{"formula": "lone Ga ad-atom on W(110)", "xc": "r2SCAN+rVV10", "shortest distance to an W atom at the transition state of the lowest-barrier hop [angstrom]": 2.56, "hTS of the easiest hop (zero at the clean surface's outermost atom) [angstrom]": 2.11, "Bader charge at the transition state for the most favourable hop [e]": 0.00, "absolute Hirshfeld spin moment of the adatom at the saddle point of the easiest hop [Bohr magnetons]": 0.00}
{"formula": "isolated W adatom on Ta(110) with 0.25 ML of W substituted into the surface layer", "xc": "r2SCAN+rVV10", "remark": "the added element's arrangement is assumed", "nearest-neighbour distance to W at the preferred adsorption site [angstrom]": 2.41, "adatom height at the lowest-energy site, relative to the outermost atom of the clean surface [angstrom]": 1.65, "net Bader charge at the lowest-energy adsorption site [e]": -0.55, "adatom spin moment magnitude (Hirshfeld) at the preferred adsorption site [Bohr magnetons]": 0.00}
{"formula": "B adatom on bare WC(0001), W-terminated", "xc": "r2SCAN+rVV10", "shortest distance to an W atom at the transition state of the lowest-barrier hop [angstrom]": 2.13, "hTS of the easiest hop (zero at the clean surface's outermost atom) [angstrom]": 1.32, "Bader charge at the transition state for the most favourable hop [e]": -0.90, "absolute Hirshfeld spin moment of the adatom at the saddle point of the easiest hop [Bohr magnetons]": 0.00}